DFT results

## bare Pnma-NiSi(010) (shortest cell edge along b), Cl atom (bonded to Si of the surface; one of 2 alike) of reacted SOCl2 (split into OS (on Ni and Si) and 2 × Cl (on Si)), coverage 0.89 per nm²
PBEsol ΔSCF on r2SCAN+rVV10 geometries results
remark: its lab check passed, but had no case like this; the thin slab distorts; the surface is metastable, as it has a lower form; other products may be lower
chlorine 2p3/2 electron binding energy below the Fermi level after calibration against a single experimental peak: 198.46 eV

## β-Si₃N₄ (0001) with surface densities of 6.0 nm⁻² for NH₂ and 6.0 nm⁻² for NH, Cl atom (bonded to Ta) of intact adsorbed TaCl5, coverage 0.67 per nm²
PBEsol ΔSCF on r2SCAN+rVV10 geometries results
remark: its lab check passed, but had no case like this; a bond of the surface opens
Cl 2p3/2 core-electron binding energy (CEBE) from the adsorbate-free substrate's vacuum level on a scale anchored to one measured line: 201.50 eV

## Mo(110), with half a layer of O in threefold hollows (2×1), Cl atom (bonded to 3 Mo of the surface) of reacted BCl3 (split into BCl2 (on Mo and O) and Cl (on Mo)), coverage 0.89 per nm²
r2SCAN ΔSCF on r2SCAN+rVV10 geometries results
remark: its lab check passed, but had no case like this; other products may be lower
chlorine 2p3/2 electron binding energy below the Fermi level after calibration against a single experimental peak: 198.92 eV

## hydroxylated anatase TiO2(001), with 4.7 terminal OH per nm², Cl atom (in Cl3Hf; bonded to Hf; Cl-Hf 2.34 Å) of the adsorbed product of the step O-H* + HfCl4 → O-HfCl3* + HCl, coverage 0.78 per nm²
r2SCAN ΔSCF on r2SCAN+rVV10 geometries results
remark: its lab check passed, but had no case like this; the real surface's full reconstruction is left out; the product may have lower forms
Cl 2p3/2 core-electron binding energy (CEBE) from the adsorbate-free substrate's vacuum level on a scale anchored to one measured line: 204.54 eV

## uncovered (0001) face of ruthenium, Cl atom (in Cl3W; bonded to W) of reacted WCl5 (split into Cl3W (on Ru) and 2 × Cl (on Ru)), coverage 0.99 per nm²
RPBE ΔSCF on r2SCAN+rVV10 geometries results
remark: its lab check passed, but had no case like this; other products may be lower
chlorine 2p3/2 electron binding energy below the Fermi level after calibration against a single experimental peak: 197.88 eV

## uncovered (111) face of aluminum, Cl atom (in Cl3Hf; bonded to Hf; one of 3 alike) of the adsorbed product of the step HfCl4 → HfCl3* + Cl*, coverage 0.91 per nm²
RPBE ΔSCF on r2SCAN+rVV10 geometries results
remark: its lab check passed, but had no case like this; the product may have lower forms
chlorine 2p3/2 electron binding energy below the Fermi level after calibration against a single experimental peak: 198.81 eV

## hydroxylated monoclinic HfO2(-111), with 2.3 terminal OH and 2.3 bridging OH per nm², Cl atom (in Cl3Si; bonded to Si) of reacted SiCl4 (split into Cl3Si (on Hf and O) and Cl (on Hf)), coverage 0.76 per nm²
HSE06 ΔSCF on r2SCAN+rVV10 geometries results
remark: its lab check passed, but had no case like this; other products may be lower
Cl 2p3/2 core-electron binding energy (CEBE) from the adsorbate-free substrate's vacuum level on a scale anchored to one measured line: 204.02 eV

## bare Cu(111), Cl atom (in Cl3Si; bonded to Si; one of 2 alike) of reacted SiCl4 (split into Cl3Si (on Cu) and Cl (on Cu)), coverage 1.14 per nm²
PBEsol ΔSCF on r2SCAN+rVV10 geometries results
remark: its lab check passed, but had no case like this; other products may be lower
chlorine 2p3/2 electron binding energy below the Fermi level after calibration against a single experimental peak: 198.96 eV

## bare Ge(100) in the p(2×2) buckled-dimer reconstruction, Cl atom (in Cl3Hf; bonded to Hf, and to Ge of the surface) of the adsorbed product of the step HfCl4 → HfCl3* + Cl*, coverage 0.78 per nm²
HSE06 ΔSCF on r2SCAN+rVV10 geometries results
remark: its lab check passed, but had no case like this; the product may have lower forms
Cl 2p3/2 core-electron binding energy (CEBE) from the adsorbate-free substrate's vacuum level on a scale anchored to one measured line: 204.16 eV

## Si(111) slab with every first-layer Si terminated by a single OH, Cl atom (in ClMoO2; bonded to Mo) of the adsorbed product of the step O-H* + MoO2Cl2 → O-MoO2Cl* + HCl, coverage 0.87 per nm²
HSE06 ΔSCF on r2SCAN+rVV10 geometries results
remark: its lab check passed, but had no case like this; an idealized termination; the product may have lower forms; less sure, as electrons probably drifted into a level that the hole pulls down
Cl 2p3/2 core-electron binding energy (CEBE) from the adsorbate-free substrate's vacuum level on a scale anchored to one measured line: 204.29 eV

## (2×2) phase of fcc-site O on Ir(111) at 1/4 ML coverage, Cl atom (in Cl3Si; bonded to Si, and to Ir of the surface) of reacted SiCl4 (split into Cl3Si (on Ir and O) and Cl (on Ir)), coverage 0.98 per nm²
RPBE ΔSCF on r2SCAN+rVV10 geometries results
remark: its lab check passed, but had no case like this; other products may be lower
chlorine 2p3/2 electron binding energy below the Fermi level after calibration against a single experimental peak: 199.39 eV

## bare Pt(111), Cl atom (in Cl3Hf; bonded to Hf; one of 2 alike) of the adsorbed product of the step HfCl4 → HfCl3* + Cl*, coverage 0.94 per nm²
r2SCAN ΔSCF on r2SCAN+rVV10 geometries results
remark: its lab check passed, but had no case like this; the program warned about the relaxation's electronic state; the product may have lower forms
chlorine 2p3/2 electron binding energy below the Fermi level after calibration against a single experimental peak: 197.93 eV

## α-cristobalite SiO₂(101) surface with 4.9 single silanol groups per nm², Cl atom (in Cl3GeH2HfO3; bonded to Hf; accepting an H bond from O; one of 3 alike) of the adsorbed product of the step Ge-O-H* + HfCl4 → Ge-O-HfCl3* + HCl (earlier: GeCl4 binds at O-H and loses Cl as HCl, then H2O replaces the grafted group's Cl with OH, releasing HCl (three times)), coverage 0.61 per nm²
PBEsol ΔSCF on r2SCAN+rVV10 geometries results
remark: its lab check passed, but had no case like this; the product may have lower forms
Cl 2p3/2 core-electron binding energy (CEBE) from the adsorbate-free substrate's vacuum level on a scale anchored to one measured line: 204.57 eV

## amorphous InGaZnO4 with 6.9 OH per nm², Cl atom (bonded to In of the surface; accepting an H bond from O) of reacted SiMe3Cl (split into C3H9Si (on O) and Cl (on In)), coverage 0.86 per nm²
HSE06 ΔSCF on r2SCAN+rVV10 geometries results
remark: its lab check passed, but had no case like this; one small patch, and a learned potential made the glass; the surface is metastable, as it has a lower form; other products may be lower
Cl 2p3/2 core-electron binding energy (CEBE) from the adsorbate-free substrate's vacuum level on a scale anchored to one measured line: 203.61 eV

## bare C54-phase TiSi₂(001), Cl atom (bonded to 2 Ti of the surface) of reacted HCl (split into Cl (on Ti) and H (on Si and Ti)), coverage 0.64 per nm²
PBEsol ΔSCF on r2SCAN+rVV10 geometries results
remark: its lab check passed, but had no case like this; the thin slab distorts; the surface is metastable, as it has a lower form; includes a rearrangement of the slab; other products may be lower
chlorine 2p3/2 electron binding energy below the Fermi level after calibration against a single experimental peak: 198.81 eV

## bare bixbyite In2O3(111), Cl atom (in Cl3Hf; bonded to Hf; Cl-Hf 2.37 Å) of the adsorbed product of the step HfCl4 → HfCl3* + Cl*, coverage 0.56 per nm²
HSE06 ΔSCF on r2SCAN+rVV10 geometries results
remark: its lab check passed, but had no case like this; the product may have lower forms
Cl 2p3/2 core-electron binding energy (CEBE) from the adsorbate-free substrate's vacuum level on a scale anchored to one measured line: 203.05 eV

## hydroxylated α-Al₂O₃(0001) termination with 15.3 μ-OH/nm², Cl atom (in Cl3Ti; bonded to Ti; accepting an H bond from O; Cl-Ti 2.27 Å; one of 2 alike) of the adsorbed product of the step O-H* + TiCl4 → O-TiCl3* + HCl, coverage 0.73 per nm²
PBEsol ΔSCF on r2SCAN+rVV10 geometries results
remark: its lab check passed, but had no case like this; the product may have lower forms
Cl 2p3/2 core-electron binding energy (CEBE) from the adsorbate-free substrate's vacuum level on a scale anchored to one measured line: 202.63 eV

## gaseous tungsten hexachloride (WCl6), Cl atom (bonded to W; one of 6 alike), isolated molecule
r2SCAN ΔSCF on r2SCAN+rVV10 geometries results
remark: its lab check passed, but lacked some of these elements
EB(Cl 2p3/2) (E_vac = 0, calibrated to one experimental line): 205.69 eV
Cl 2p3/2 binding energy minus that of Cl bonded to H in gaseous HCl: -1.70 eV
Cl 2p3/2 binding-energy shift excluding final-state relaxation, relative to Cl bound to H in gaseous HCl: 0.46 eV
Cl 2p3/2 core-level shift minus its initial-state part, relative to Cl bonded to H in gas-phase HCl: -2.16 eV

## bare NiAl(110), Cl atom (bonded to Al, and to Al of the surface; one of 2 alike) of intact adsorbed AlMeCl2, coverage 1.08 per nm²
RPBE ΔSCF on r2SCAN+rVV10 geometries results
remark: its lab check passed, but had no case like this
chlorine 2p3/2 electron binding energy below the Fermi level after calibration against a single experimental peak: 198.89 eV

## fluorinated wurtzite ZnO(10-10), with 11.9 F per nm², Cl atom (bonded to 2 Zn of the surface) of reacted HfCl4 (split into Cl3Hf (on F, O and Zn) and Cl (on Zn)), coverage 0.75 per nm²
r2SCAN ΔSCF on r2SCAN+rVV10 geometries results
remark: its lab check passed, but had no case like this; the surface is metastable, as it has a lower form; other products may be lower
Cl 2p3/2 core-electron binding energy (CEBE) from the adsorbate-free substrate's vacuum level on a scale anchored to one measured line: 205.52 eV

## clean TiN(100), Cl atom (bonded to Ti of the surface) of reacted SiCl4 (split into Cl3Si (on Ti) and Cl (on Ti)), coverage 0.86 per nm²
r2SCAN ΔSCF on r2SCAN+rVV10 geometries results
remark: its lab check passed, but had no case like this; other products may be lower
chlorine 2p3/2 electron binding energy below the Fermi level after calibration against a single experimental peak: 197.97 eV

## bare CoSi₂(111) slab whose topmost trilayer is Si–Co–Si, Cl atom (bonded to Si and Co of the surface) of reacted SiMe2Cl2 (split into C2H6ClSi (on Co) and Cl (on Co and Si)), coverage 0.91 per nm²
PBEsol ΔSCF on r2SCAN+rVV10 geometries results
remark: its lab check passed, but had no case like this; other products may be lower
chlorine 2p3/2 electron binding energy below the Fermi level after calibration against a single experimental peak: 198.90 eV

## bare Co(0001), Cl atom (bonded to Mo, and to 2 Co of the surface) of intact adsorbed MoO2Cl2, coverage 1.19 per nm²
RPBE ΔSCF on r2SCAN+rVV10 geometries results
remark: its lab check passed, but had no case like this; partly dissociated, with a bond stretched by over 18%; at best metastable, as a reacted form is lower
chlorine 2p3/2 electron binding energy below the Fermi level after calibration against a single experimental peak: 198.71 eV